Formula & Space group & Case & Method & Remark & Result \\
\hline
Pd2TaTiSi2 & Amm2 & using the TiTaNi2Si2 cell parameters & MACE-MPA-0 (machine-learned potential) & doubtful: it relaxed to a cell whose proportions differ from the given one's by over 8% & lowest optical phonon at the zone centre (negative if imaginary) 102.9 cm⁻¹ \\
Be5Zn & F-43m & - & DFT-LDA & - & lowest optical phonon at the zone centre (negative if imaginary) 237.1 cm⁻¹ \\
GaAgRbF6 & C2 & - & r2SCAN meta-GGA & - & lowest optical phonon at the zone centre (negative if imaginary) 37.15 cm⁻¹ \\
InNa2I3 & Immm & - & DFT (PBEsol) & - & lowest optical phonon at the zone centre (negative if imaginary) 29.33 cm⁻¹; mean electronic relative permittivity 4.909; long-wavelength refractive index (mean over directions) 2.216 \\
SiBr2Cl & C2/m & - & HSE06+D3 & - & lowest optical phonon at the zone centre (negative if imaginary) 16.25 cm⁻¹ \\
Ga2Sc2LaN5 & R-3m & - & PET-OMAD-S (machine-learned potential) & - & lowest optical phonon at the zone centre (negative if imaginary) -49.69 cm⁻¹ \\
Be2Cd3Se2Te3 & R3m & - & PET-OMAD-S (machine-learned potential) & - & lowest optical phonon at the zone centre (negative if imaginary) 20.74 cm⁻¹ \\
CdMg2N2 & I4/mmm & - & DFT (PBEsol) & - & lowest optical phonon at the zone centre (negative if imaginary) 117.5 cm⁻¹ \\
KCsSbF6 & P3m1 & using the CsKBiF6 cell parameters & r2SCAN meta-GGA & - & lowest optical phonon at the zone centre (negative if imaginary) 38.36 cm⁻¹ \\
B5P3AsSb & R3m & - & PET-MAD-S 1.6 (machine-learned potential) & - & lowest optical phonon at the zone centre (negative if imaginary) 94.36 cm⁻¹; mean lattice thermal conductivity at 300 K 156.6 W/(m K); lattice thermal conductivity across the c axis at 300 K 208.3 W/(m K); lattice thermal conductivity along the c axis at 300 K 53.30 W/(m K); mean lattice thermal conductivity at 300 K with a single isotope of each element 171.0 W/(m K) \\
Cu2Pd3W & P4/mmm & - & PET-OMAD-S (machine-learned potential) & - & lowest optical phonon at the zone centre (negative if imaginary) 79.29 cm⁻¹ \\
CS2 & R-3c & at 8 gigapascals & PET-MAD-S 1.6+D3(BJ) (machine-learned potential) & - & lowest optical phonon at the zone centre (negative if imaginary) 51.59 cm⁻¹ \\
TiSe & P-6m2 & - & r2SCAN meta-GGA & - & lowest optical phonon at the zone centre (negative if imaginary) 254.5 cm⁻¹ \\
L12 Pt3Ag & Pm-3m & - & r2SCAN meta-GGA & - & lowest optical phonon at the zone centre (negative if imaginary) 120.9 cm⁻¹; electron-phonon coupling constant λ 0.410; electrons' mean free path at 300 K 10.68 nm \\
ordered Hg0.25Zn0.75Se & P-43m & - & HSE06 hybrid DFT & - & lowest optical phonon at the zone centre (negative if imaginary) 41.79 cm⁻¹ \\
AlPS4 & I-4 & (001) in-plane biaxial strain of +1.5% & r2SCAN meta-GGA & - & lowest optical phonon at the zone centre (negative if imaginary) 108.8 cm⁻¹ \\
1T-TiS2 & - & under uniaxial strain of -2% in the [11-20] direction & GFN1-xTB (tight binding) & doubtful: it relaxed to a cell whose proportions differ from the given one's by over 8% & lowest optical phonon at the zone centre (negative if imaginary) 228.6 cm⁻¹ \\
Ba2SH2 & I4/mmm & - & HSE06 hybrid DFT & - & lowest optical phonon at the zone centre (negative if imaginary) 68.06 cm⁻¹ \\
ordered In0.5Al0.5Sb0.25As0.75 & P-4m2 & - & HSE06 hybrid DFT & - & lowest optical phonon at the zone centre (negative if imaginary) 41.69 cm⁻¹ \\
PdLaGe2Si & I4mm & (100) in-plane biaxial strain of +2% & HSE06 hybrid DFT & - & lowest optical phonon at the zone centre (negative if imaginary) 86.86 cm⁻¹ \\
Ga5InSb6 & P31m & - & DFT (PBEsol) & - & lowest optical phonon at the zone centre (negative if imaginary) 34.97 cm⁻¹; mean lattice thermal conductivity at 300 K 13.79 W/(m K); lattice thermal conductivity across the c axis at 300 K 13.57 W/(m K); lattice thermal conductivity along the c axis at 300 K 14.21 W/(m K); mean lattice thermal conductivity at 300 K with a single isotope of each element 13.94 W/(m K) \\
L10 PtV & - & (001) in-plane biaxial strain of -2% & DFT (PBEsol) & - & lowest optical phonon at the zone centre (negative if imaginary) 180.2 cm⁻¹ \\
SnTaHfSe6 & P3m1 & - & rVV10 & - & lowest optical phonon at the zone centre (negative if imaginary) 18.16 cm⁻¹ \\
GePb2Te3 & P-3m1 & at 4 GPa & PET-OMAD-S (machine-learned potential) & - & lowest optical phonon at the zone centre (negative if imaginary) 62.75 cm⁻¹ \\